Formula, Symmetry, System, Functional, Remark, Distance between Ar and its nearest neighbor Se in the +2 charge state [Å], Distance between Ar and its nearest neighbor Ge in the 0 charge state [Å]
Ge4Se3S, "P-1, #2", "interstitial argon (Ar_i), atomically ordered alloy", DD-RSH-CAM, the guest may have taken a host atom's site; this charge state isn't settled, 2.89, 2.99